Calculated properties

monoclinic HfO2, Y at the Hf position neighboring In at the Hf position, charge -1, spin 1/2, about C1 symmetry, nucleus: O with 3 Hf at 2.06 to 2.13 Å, 2.54 Å from the atom with the most spin; DD-PBE0 on HSE06 geometries (remark: this charge is never the stable one); isotropic hyperfine interaction with the oxygen-17 nucleus -13.5 MHz; ¹⁷O anisotropic HFCC A_aniso (A∥ = A_iso + 2A_aniso) -12.5 MHz; C_Q(¹⁷O) -1.11 MHz; Voronoi atomic spin population ρ 0.072 electrons
aqueous [TeO(HO2)(OH)2]⁻, seesaw, singlet, ligand bound by 1 O, protonated at O; ligand, in any protonation state: peroxide; B3LYP-D4/C-PCM with no outer waters; bond distance d(O–H) for the H with the most positive atomic charge 0.974 Å; zero-point energy correction 116.8 kJ/mol; Te coordination number 4
monoclinic Al7BN8 [Cm], interstitial Pd, an ordered alloy; HSE06 (remark: a lower state may be missing; less sure for a partly filled d or f shell; the host's gap may be too narrow; this method missed its lab check); trap level E_t − E_v (2+/+) 0.71 eV; trap depth E_c − E_t (2+/+) 4.34 eV; trap level E_t − E_v (+/0) 1.49 eV; trap depth E_c − E_t (+/0) 3.56 eV
α-cristobalite SiO2(101) with 4.9 single silanols per nm², band of the wag of CH2 bonded to C and N (the higher in wavenumber of 2 such; one mode per cell) at the reacting site after the step O-H* + SiMe3(NEt2) → O-SiMe2(NEt2)* + CH4, 1.6 nm² cell; PBEsol (remark: not checked against measurements; the product may have lower forms); infrared intensity I_⊥ (per cell, field perpendicular to the surface plane) 0.1 km/mol
atomic C on the Ru(10-11) surface, 1.5 C atoms/nm², most stable site; r2SCAN+rVV10 on rescaled rev-vdW-DF2 geometries (remark: the same calculation in rev-vdW-DF2 missed its lab check on pure metals); chemisorption energy of C for μ_C = E(CH4) − 2 E(H2) (gas-phase references, negative if exothermic) 0.56 eV
gaseous Rh(PF3)4, name: tetrakis(trifluorophosphine)rhodium; G0W0@ωB97X-D3(BJ)//ωB97X-D3(BJ) (remark: not checked against measurements); electron binding energy of occupied level 13, numbered downward from the highest with degenerate levels taken together 17.7 eV; electron binding energy of occupied level 14, numbered downward from the highest with degenerate levels taken together 18.8 eV; electron binding energy of occupied level 15, numbered downward from the highest with degenerate levels taken together 19.5 eV; electron binding energy of occupied level 16, numbered downward from the highest with degenerate levels taken together 19.7 eV; electron binding energy of occupied level 17, numbered downward from the highest with degenerate levels taken together 22.8 eV; electron binding energy of occupied level 18, numbered downward from the highest with degenerate levels taken together 22.9 eV
Mg_4/ML-MoTe2 (ML = monolayer), lowest heaped or upright form; r2SCAN+rVV10; closest Mg···Mg contact within the cluster 2.87 Å; d_min(Te_surf) 2.93 Å; net Bader charge of the cluster 2.36 e; total Hirshfeld spin moment of the cluster 0.0 Bohr magnetons; metal–support adhesion energy of the whole cluster, with the free cluster held in its adsorbed shape (positive if bound) 2.21 eV
bare Si(111)-2×2 with adatoms, band of the symmetric Ge-H stretch of GeH3 bonded to Si (2 modes per cell) at the reacting site after the step Ge2H6(g) → GeH3* + GeH3* (at an adatom and the nearest rest atom (bare Si and bare Si)), 1.5 nm² cell; rev-vdW-DF2 (remark: the product may have lower forms); intensity-weighted centroid of the harmonic frequencies 2035 cm-1
bare Mo(110), band of the bend of SiH bonded to three Mo (the higher in wavenumber of 2 such; one mode per cell) at the reacting site before the step Cl* + SiH3* → SiH3Cl (earlier: SiH3Cl dissociates at its bond to Cl), 1.1 nm² cell; r2SCAN+rVV10 (remark: not checked against measurements); infrared intensity I_⊥ (per cell, field perpendicular to the surface plane) 0.0 km/mol
amorphous Ga-Zn oxide (Ga:Zn = 1:1), Ga atom (bonded to 4 O; 3.54 Å from the defect) at an O vacancy (charge 0; the missing O was bonded to 2 Ga and 1 Zn; nearest metals Ga at 1.4 Å, Zn at 1.9 Å, Ga at 2.0 Å, Ga at 3.3 Å and Ga at 3.4 Å); HSE06 on r2SCAN geometries (remark: such values missed their lab check; a learned potential made the glass); quadrupole interaction constant C_Q of the ⁷¹Ga nucleus -10.2 MHz
Co diffusion along the Σ13 (431)[-111] symmetric tilt grain boundary in fcc Cu; RPBE (remark: the same calculation in r2SCAN missed its lab check); substitutional Co energy relative to the most stable Co site there 0.00 eV; energy of the Co–vacancy pair on the Cu lattice sites above the Co ground-state configuration there 0.14 eV; ΔE of the Co interstitial or interstitialcy vs. the most stable Co configuration there 0.12 eV
beta-Si3N4 [P63/m], Hf on Si's site next to Mg on Si's site, charge 0, atom: Hf with 5 N at 1.87 to 2.86 Å, part of the defect; r2SCAN; ground-state Bader charge of Hf 2.24 e